{"formula": "InGaAsSb", "sg": "Pmn21", "case": "neutral As vacancy, 32-atom cell, from the pure elements", "xc": "r2SCAN", "formation energy [eV]": 2.88}
{"formula": "CrIr₂Rh", "sg": "Amm2, No. 38", "case": "neutral vacancy on the chromium sublattice (site 1 of 2), 32 atoms per supercell, pure elements as reference", "xc": "r2SCAN+rVV10", "remark": "doubtful: it includes the strain energy of another functional's geometry", "formation energy [eV]": 2.70}
{"formula": "Si4Ge3Sn", "sg": "Cmm2", "case": "neutral Si vacancy (next to 2 Ge and 2 Si), 32-atom cell, from the pure elements", "xc": "BEEF-vdW", "remark": "doubtful: it includes the strain energy of another functional's geometry", "formation energy [eV]": 2.05}
{"formula": "KMnCO3F", "sg": "P-6c2", "case": "neutral K vacancy, 42-atom cell, from the pure elements", "xc": "PBEsol", "remark": "not the ground state", "formation energy [eV]": 2.58}
{"formula": "La2AgAu3Sn4", "sg": "P-4m2", "case": "neutral Au-on-La antisite, 30-atom cell, from the pure elements", "xc": "HSE06", "remark": "doubtful: it includes the strain energy of another functional's geometry", "formation energy [eV]": 4.07}
{"formula": "Ti₅Ru₄Ga", "sg": "P4/mmm, No. 123", "case": "neutral vacancy on the ruthenium sublattice (site 2 of 2), 40 atoms per supercell, pure elements as reference", "xc": "PBEsol", "formation energy [eV]": 2.37}
{"formula": "Nb₆PtGe", "sg": "Pm3̄, No. 200", "case": "neutral vacancy on the germanium sublattice, 32 atoms per supercell, pure elements as reference", "xc": "r2SCAN", "formation energy [eV]": 3.65}
{"formula": "Hf₃Zr₂CN₄", "sg": "C2/m, No. 12", "case": "neutral nitrogen self-interstitial, 30 atoms per supercell, pure elements as reference", "xc": "HSE06", "remark": "doubtful: it includes the strain energy of another functional's geometry", "formation energy [eV]": 3.47}
{"formula": "YScIn₂N₄", "sg": "C2/m, No. 12", "case": "neutral antisite scandium on the indium sublattice (site 2 of 2), 32 atoms per supercell, pure elements as reference", "xc": "r2SCAN", "formation energy [eV]": -4.26}
{"formula": "In₅AlAs₃Sb₃", "sg": "Pm, No. 6", "case": "neutral vacancy on the indium sublattice (site 1 of 5), 24 atoms per supercell, pure elements as reference", "xc": "r2SCAN+D3(BJ)-ATM", "remark": "doubtful", "formation energy [eV]": 2.91}
{"formula": "ZrWMo₂S₈", "sg": "P6̄m2, No. 187", "case": "neutral vacancy on the molybdenum sublattice, 36 atoms per supercell, pure elements as reference", "xc": "LDA", "remark": "doubtful: it includes the strain energy of another functional's geometry", "formation energy [eV]": 6.25}
{"formula": "K2NaMnCl6", "sg": "I4/m", "case": "neutral Cl interstitial, 30-atom cell, from the pure elements", "xc": "r2SCAN+rVV10", "remark": "doubtful: it includes the strain energy of another functional's geometry", "formation energy [eV]": 1.10}